Simulation summary

Calculations on the conversion of cyclo[C(CH2CH3)(SiI)CHCHCHCH](ads) to EtCp(ads) and SiI(ads) on δ-Ni2Si(100) terminated by nickel (cell setting b < a < c) with harmonic transition-state theory on r2SCAN+rVV10//rev-vdW-DF2 (remark: the same calculation in rev-vdW-DF2 missed its lab check on barriers; a bond is so stretched that an adsorbate may be little more than its pieces; only an estimate, as no saddle converged) yield a log10 of the backward rate constant in s⁻¹ (300 °C, per site at unit coverages) of 2.7. Calculations on the reaction Ru(EtCp)(dmpd)* + O* → Ru(cyclo[C(CHCH3)CHCHCHCH])(dmpd)* + OH* on Ru(0001) (dmpd: 2,4-dimethylpentadienyl) with harmonic transition-state theory on rev-vdW-DF2 (remark: this method missed its lab check on barriers; no saddle, and the path may rise further) yield a log10 of the backward rate constant in s⁻¹ (300 °C, per site at unit coverages) of -16.6. With harmonic transition-state theory on RPBE//rev-vdW-DF2, we obtain for the reaction tmeda* → CH3N(CH3)CH2CHN(CH3)CH3* + H* on Ni(111) (tmeda: tetramethylethylenediamine) a log10 of the backward rate constant in s⁻¹ (300 °C, per site at unit coverages) of 10.4 and a log10 of the reaction probability per collision from the gas (300 °C) of -12.9. Calculations on the reaction Hf(N(CH3)2)2(NH3)* → Hf(N(CH3)2)(NH3)* + N(CH3)2* on Hf/N-terminated HfN(100) with harmonic transition-state theory on optB88-vdW//rev-vdW-DF2 (remark: the same calculation in rev-vdW-DF2 missed its lab check on barriers; the program warned about an electronic state; a lower minimum than the products' lies just after the saddle) yield a log10 of the backward rate constant in s⁻¹ (300 °C, per site at unit coverages) of 8.4. With harmonic transition-state theory on optB88-vdW//rev-vdW-DF2, we obtain for the surface reaction Mo((CH3)3CN)_ads → Mo_ads + (CH3)3CN_ads on Mo(110) (remark: the same calculation in rev-vdW-DF2 missed its lab check on barriers; the saddle has no imaginary mode on a rigid slab; the barrier may be far too high, as the path may not begin at the reactant's lowest pose) a log10 of the backward rate constant in s⁻¹ (300 °C, per site at unit coverages) of 5.8. Calculations on the surface reaction SiH3I* → SiH3* + I* on the Si-terminated MnP-type RhSi(011) surface (axes b < a < c) with harmonic transition-state theory on optB88-vdW//rev-vdW-DF2 (remark: the same calculation in rev-vdW-DF2 missed its lab check on barriers; no saddle was found on the path) yield a log10 of the backward rate constant in s⁻¹ (300 °C, per site at unit coverages) of 3.0 and a log10 of the reaction probability per collision from the gas (300 °C) of 0.0. With harmonic transition-state theory on r2SCAN+rVV10//rev-vdW-DF2, we obtain for the reaction Rh(C2H4)2(Cp)* + O* → Rh(C2H4)2* + cyclo[CH(O)CHCHCHCH]* on Rh(211) (remark: the same calculation in rev-vdW-DF2 missed its lab check on barriers; a pose with a barely broken bond is lower; the barrier may be far too high, as the path may not begin at the reactant's lowest pose; only an estimate, as no saddle converged; the slab's lower magnetic state isn't used) a log10 of the backward rate constant in s⁻¹ (300 °C, per site at unit coverages) of -0.6. With harmonic transition-state theory on rev-vdW-DF2, we obtain for the reaction Ni(tmeda)Cl* + AlH(CH3)2Cl* → Ni(tmeda)(CH3)Cl* + AlH(CH3)Cl* on Al/Ni-terminated NiAl(110) (tmeda: tetramethylethylenediamine) (remark: this method missed its lab check on barriers; a bond is so stretched that an adsorbate may be little more than its pieces; only an estimate, as no saddle converged; further bonds break past the saddle) a log10 of the backward rate constant in s⁻¹ (300 °C, per site at unit coverages) of 3.1. Calculations on Al(C2H5)3Cl(a) → Al(C2H5)2Cl(a) + C2H5(a), IrAl(110), Al/Ir termination with harmonic transition-state theory on RPBE//rev-vdW-DF2 (remark: the barrier may be far too high, as the path may not begin at the reactant's lowest pose; the path may not begin at the reactant's pose; no saddle was found on the path) yield a log10 of the backward rate constant in s⁻¹ (300 °C, per site at unit coverages) of 0.0. With harmonic transition-state theory on RPBE//rev-vdW-DF2, we obtain for the reaction Ir(C2H4)2(Cp)* → Ir(C2H4)2* + (Cp)* on Ir(111) (remark: the path may rise further; only an estimate, as no saddle converged) a log10 of the backward rate constant in s⁻¹ (300 °C, per site at unit coverages) of -8.6 and a log10 of the reaction probability per collision from the gas (300 °C) of -14.2. Calculations on the reaction Al(CH3)2* + RuCl4* → Al(CH3)2Cl* + RuCl3* on Al-terminated RuAl(100) with harmonic transition-state theory on r2SCAN+rVV10//rev-vdW-DF2 (remark: the same calculation in rev-vdW-DF2 missed its lab check on barriers; a bond is so stretched that an adsorbate may be little more than its pieces) yield a log10 of the backward rate constant in s⁻¹ (300 °C, per site at unit coverages) of 4.3. Calculations on H loss from SiH3Cl* to give SiH2Cl* and H* on Si-terminated C49-TiSi2(021) (a axis shortest, b axis longest) with harmonic transition-state theory on RPBE//rev-vdW-DF2 (remark: the saddle has no imaginary mode on a rigid slab) yield a log10 of the backward rate constant in s⁻¹ (300 °C, per site at unit coverages) of 3.5 and a log10 of the reaction probability per collision from the gas (300 °C) of -7.5. Calculations on the reaction RuO(OH)* → RuO2* + H* on Ru/Si-terminated CsCl-type RuSi(110) with harmonic transition-state theory on rev-vdW-DF2 (remark: this method missed its lab check on barriers; the surface itself rearranges) yield a log10 of the backward rate constant in s⁻¹ (300 °C, per site at unit coverages) of 1.7. Calculations on the elementary step SiCl3N(C(CH3)(NCH3))(CH3)* → SiCl2N(C(CH3)(NCH3))(CH3)* + Cl* on CoSi(100) with mixed Co/Si termination with harmonic transition-state theory on rev-vdW-DF2 (remark: this method missed its lab check on barriers; DFT didn't follow the whole path) yield a log10 of the backward rate constant in s⁻¹ (300 °C, per site at unit coverages) of -4.2 and a log10 of the reaction probability per collision from the gas (300 °C) of 0.0. With harmonic transition-state theory on rev-vdW-DF2, we obtain for Si2* cracking to 2 atomic Si* on a RhAl(110) slab with an Al/Rh mixed termination (remark: this method missed its lab check on barriers) a log10 of the backward rate constant in s⁻¹ (300 °C, per site at unit coverages) of 11.3. With harmonic transition-state theory on RPBE//rev-vdW-DF2, we obtain for the elementary step SiCl3I* + * → SiCl2I* + Cl* on Mo3Si(110) with Si termination (remark: DFT didn't follow the whole path) a log10 of the backward rate constant in s⁻¹ (300 °C, per site at unit coverages) of 1.2 and a log10 of the reaction probability per collision from the gas (300 °C) of -9.4.